[RPBE//r2SCAN+rVV10] Ge(111) with one Br bonded to every outermost Ge atom, etch step (*Ge)2GeBr2 + H2O(g) → (*Ge)GeBr2(OH) + *GeH (H2O breaking the Ge-Ge back bond; once the site has reacted with 1 Br2), lateral cell area of 1.25 nm² (remark: r2SCAN+rVV10 missed its lab check on barriers; a barrierless path may exist; a higher saddle may lie on the way; an adsorbed atom starts beneath the surface; includes the strain of a crowded layer; other bonds change too; the saddle covers only a later part of the step; the saddle covers only part of the step): Eb,rev = 1.38 eV
[RPBE//r2SCAN+rVV10] amorphous SiO2 with 4.1 OH per nm², etch step (*O)2Si(OH)2 + H2O(g) + NH3(g) → (*O)Si(OH)3 + *OH + NH3(g) (H2O breaking the Si-O back bond, with NH3 as the proton's relay; once the site has reacted with 1 H2O), at the Si that starts bonded to O at 1.61, O at 1.63, O at 1.63 and O at 1.63 Å, whose 1.63 Å bond breaks, 1.45 nm² cell (remark: r2SCAN+rVV10 missed its lab check on barriers; a higher saddle may lie on the way; one patch of a glass that a learned potential made; one site of one small amorphous model; the surface is metastable, as it has a lower form): Ea,rev (from adsorbed products) = 0.64 eV
[r2SCAN+rVV10] amorphous HfO2 surface with an OH density of 6.7 nm⁻², etch step *Hf + *OH + HCl(g) → *Hf-Cl + H2O(g) (HCl turning OH into H2O), lateral cell area of 1.19 nm² (remark: not checked against measurements; a barrierless path may exist; a higher saddle may lie on the way; a lower path may exist; one patch of a glass that a learned potential made; the saddle covers only a later part of the step; the saddle covers only part of the step): reverse activation barrier relative to the adsorbed products = 0.10 eV
[HSE06-D3(BJ)//r2SCAN+rVV10] H-covered GaN(0001)-2×2 with N adatoms, reaction SiH2Cl2(g) + H* → SiH2Cl* + HCl(g) (exchange with a surface group; the molecule's Cl atom bonds to the surface group's H atom, and the rest of the molecule stays on the surface) at a surface N adatom, 1.05 nm² cell (remark: not checked against measurements; a higher saddle may lie on the way; the saddle covers only a later part of the step; the saddle covers only part of the step; the saddle may be that of another motion): Ea,rev (from adsorbed products) = 0.02 eV
[HSE06-D3(BJ)//r2SCAN+rVV10] bare AlN film surface, (10-10) orientation, reaction Hf(NMe2)4 → Hf(NMe2)3* + NMe2* (dissociative adsorption), 0.93 nm² slab cell (remark: r2SCAN+rVV10 missed its lab check on barriers; a barrierless path may exist; a higher saddle may lie on the way; a lower path may exist; crowded by its periodic images; the saddle covers only a later part of the step; the saddle covers only part of the step): energy barrier of the reverse step = 0.19 eV
[HSE06-D3(BJ)//r2SCAN+rVV10] hydroxylated rutile SnO2(110), with 4.7 terminal OH and 4.7 bridging OH per nm², etch step *Sn + *OH + HBr(g) → *Sn-Br + H2O(g) (HBr turning OH into H2O), periodic slab with a lateral area of 1.29 nm² (remark: not checked against measurements; a higher saddle may lie on the way; a lower path may exist; sensitive to the slab's thickness; the saddle covers only a later part of the step; the saddle covers only part of the step): Ea,rev (from adsorbed products) = 0.95 eV